Calculated properties

methylated amorphous SiO₂ with 2.8 Si-CH₃/nm² and 1.4 OH/nm² (model of SiOCH), reaction O-H* + AlCl3 → O-AlCl2* + HCl, supercell area 1.45 nm², p_gas = 10 Pa / transition-state theory on optB88-vdW//r²SCAN+rVV10 (remark: not checked against measurements; one patch of a glass that a learned potential made; the slab may have a lower form) / Ea,des of the gaseous product at 250 °C (Arrhenius) 0.41 eV / log10 of the first-order rate constant for desorption of the gaseous product in s⁻¹ at 250 °C 11.7
surface product of MoF₆ + N-H* → N-MoF₅* + HF on a-Si₃N₄ with 4.3 NH₂ and 4.3 NH sites per square nanometer, reaction MoF5* + H2 → MoHF4* + HF, supercell area 1.16 nm², p_gas = 10 Pa / transition-state theory on optB88-vdW//r²SCAN+rVV10 (remark: not checked against measurements; its edge-sharing tetrahedra may be unusually reactive; one patch of a glass that a learned potential made; the precursor's own reaction is doubtful; the slab has a lower form) / Ea,des of the gaseous product at 250 °C (Arrhenius) 0.60 eV / log10 of the first-order rate constant for desorption of the gaseous product in s⁻¹ at 250 °C 9.9